[r2SCAN] amorphous phase of InGaZnO4 (270 K/ps quench), O atom (bonded to 1 In, 2 Ga and 1 Zn; 2.90 Å from the defect) at interstitial H (charge +1; as a hydroxyl; nearest metals Ga at 2.4 Å, Zn at 2.6 Å, Ga at 2.6 Å, In at 2.7 Å and In at 2.7 Å) (remark: not checked against measurements; a learned potential made the glass; without the cell's charged background, about 0.2 eV higher per unit of positive charge; with the core hole its sign may differ): initial-state O 1s binding energy relative to the average for oxygen in the defect-free film = 0.53 eV, O 1s binding energy shift without final-state effects, relative to the same atom in the absence of the defect = -0.04 eV
[r2SCAN] amorphous indium gallium zinc oxide with an atomic ratio of In:Ga:Zn = 4:2:3, O atom (bonded to 1 In and 2 Ga; 2.52 Å from the defect) at an O vacancy holding two H (charge 0; as two H on metals; the missing O was bonded to 2 In and 2 Ga; nearest metals Ga at 1.7 Å, Ga at 2.2 Å, In at 2.4 Å, In at 2.4 Å and Zn at 3.6 Å) (remark: not checked against measurements; a learned potential made the glass; with the core hole its sign may differ): initial-state O 1s binding energy relative to the average for oxygen in the defect-free film = 0.11 eV, O 1s binding energy shift without final-state effects, relative to the same atom in the absence of the defect = 0.01 eV
[r2SCAN] amorphous indium gallium zinc oxide with an atomic ratio of In:Ga:Zn = 1:2:1, O atom (of a hydroxyl; neighbours Ga at 2.05 Å (which has 4 O), Zn at 2.07 Å (4 O), In at 2.28 Å (5 O); H at 0.970 Å; 0.97 Å from the defect) at interstitial H (charge -1; as a hydroxyl; nearest metals Ga at 2.3 Å, Zn at 2.3 Å, In at 2.6 Å, Ga at 2.8 Å and Ga at 3.0 Å) (remark: not checked against measurements; a learned potential made the glass; it may ionize in a larger cell; metals trap two of the electrons, and in HSE06 such forms are almost never as stable as charge +1; without the cell's charged background, about 0.2 eV higher per unit of positive charge; with the core hole its sign may differ): initial-state O 1s binding energy relative to the average for oxygen in the defect-free film = 1.28 eV, O 1s binding energy shift without final-state effects, relative to the same atom in the absence of the defect = 1.40 eV
[r2SCAN] amorphous indium gallium zinc oxide with an atomic ratio of In:Ga:Zn = 10:1:1, O atom (bonded to 4 In; to 3 In without the defect; 3.42 Å from the defect) at an O vacancy holding one H (charge -1; as H on metal; the missing O was bonded to 2 In and 1 Ga; nearest metals Ga at 2.0 Å, In at 2.7 Å, In at 3.0 Å, In at 3.1 Å and In at 3.4 Å) (remark: not checked against measurements; a learned potential made the glass; it may ionize in a larger cell; metals trap two of the electrons, and in HSE06 such forms are almost never as stable as charge +1; includes a lasting rearrangement of the glass; without the cell's charged background, about 0.2 eV higher per unit of positive charge; with the core hole its sign may differ): initial-state O 1s binding energy relative to the average for oxygen in the defect-free film = 0.63 eV, O 1s binding energy shift without final-state effects, relative to the same atom in the absence of the defect = 0.54 eV
[r2SCAN] amorphous indium gallium zinc oxide with an atomic ratio of In:Ga:Zn = 2:1:1, O atom (bonded to 2 In and 2 Zn; 3.73 Å from the defect) at an O vacancy (charge 0; the missing O was bonded to 1 In, 1 Ga and 1 Zn; nearest metals Ga at 1.5 Å, In at 1.7 Å, Zn at 2.0 Å, Ga at 3.1 Å and Zn at 3.5 Å) (remark: not checked against measurements; a learned potential made the glass; with the core hole its sign may differ): initial-state O 1s binding energy relative to the average for oxygen in the defect-free film = -0.05 eV, O 1s binding energy shift without final-state effects, relative to the same atom in the absence of the defect = -0.17 eV
[r2SCAN] amorphous indium gallium zinc oxide with an atomic ratio of In:Ga:Zn = 2:2:1, O atom (bonded to 3 In and 1 Ga; 3.80 Å from the defect) at interstitial H (charge -1; as a hydroxyl; nearest metals Ga at 2.7 Å, Zn at 2.7 Å, In at 2.9 Å, In at 2.9 Å and In at 3.1 Å) (remark: not checked against measurements; a learned potential made the glass; metals trap two of the electrons, and in HSE06 such forms are almost never as stable as charge +1; without the cell's charged background, about 0.2 eV higher per unit of positive charge; with the core hole its sign may differ): initial-state O 1s binding energy relative to the average for oxygen in the defect-free film = -0.58 eV, O 1s binding energy shift without final-state effects, relative to the same atom in the absence of the defect = -0.20 eV
[r2SCAN] gallium zinc oxide (amorphous, 1 Ga per 2 Zn), O atom (bonded to 2 Ga and 2 Zn; to 1 Ga and 2 Zn without the defect; 2.84 Å from the defect) at interstitial H (charge -1; as H on metal; nearest metals Ga at 1.5 Å, Zn at 2.2 Å, Zn at 2.3 Å, Zn at 2.9 Å and Zn at 3.4 Å) (remark: not checked against measurements; a learned potential made the glass; usually not the lowest form at this charge; without the cell's charged background, about 0.2 eV higher per unit of positive charge; with the core hole its sign may differ): initial-state O 1s binding energy relative to the average for oxygen in the defect-free film = 0.48 eV, O 1s binding energy shift without final-state effects, relative to the same atom in the absence of the defect = 0.53 eV
[r2SCAN] amorphous In-Ga-Zn oxide (In:Ga:Zn = 1:4:1), O atom (bonded to 3 Ga; 3.18 Å from the defect) at interstitial H (charge -1; as H on metal; nearest metals Ga at 1.6 Å, Ga at 2.5 Å, In at 2.7 Å, Ga at 2.9 Å and Ga at 3.4 Å) (remark: not checked against measurements; a learned potential made the glass; usually not the lowest form at this charge; without the cell's charged background, about 0.2 eV higher per unit of positive charge; with the core hole its sign may differ): initial-state O 1s binding energy relative to the average for oxygen in the defect-free film = -0.01 eV, O 1s binding energy shift without final-state effects, relative to the same atom in the absence of the defect = -0.17 eV